First-principles data

crystal, space group, method, result, measured
Sc2CBr2, "R-3m, #166", r²SCAN+D4, exfoliation energy per unit area 13.0 meV Å⁻², -
TiPbO3, "P4mm, #99", DFT-LDA, crystal density 8.35 g/cm^3, "density 7.82 g/cm³ (macedonite, tetragonal, natural mineral)"
SnTiSb, "Pnma, #62", DFT (PBEsol), crystal density 7.54 g/cm^3; density of states at the Fermi level 0.57 per eV per atom, -
LiAlC2O6, "R-3, #148", DFT (r2SCAN), crystal density 2.95 g/cm^3; cohesive energy per atom 5.84 eV per atom, -